First-principles data

We ran DFT (LDA) on BaPbZrSnO6 in Pmm2 (remark: doubtful: the cell and its end members may not have kept one structure) and found that its energy of mixing from Pb2ZrSnO6 and Ba2ZrSnO6 in the P4mm structure is 5.437 meV/atom.